| Crystal | Case | Functional | Remark | log10 of the forward rate constant in s⁻¹ at 200 °C | log10 of the forward rate constant in s⁻¹ at 300 °C | log10 of the forward rate constant in s⁻¹ at 400 °C | log10 of the backward rate constant in site⁻¹ s⁻¹ at 300 °C and unit coverages |
|---|---|---|---|---|---|---|---|
| the reaction SiCl3* → SiCl2* + Cl* on Mo(111) | - | harmonic transition-state theory on rev-vdW-DF2 | this method missed its lab check on barriers; further bonds break past the saddle | 10.6 | 11.0 | 11.3 | 4.0 |
| the reaction CH3C(CH2)C(CH2)(CH3)O* → dmbd* + O* on Ru(0001) | dmbd: 2,3-dimethylbutadiene | harmonic transition-state theory on RPBE//rev-vdW-DF2 | - | 7.9 | 8.8 | 9.5 | -2.0 |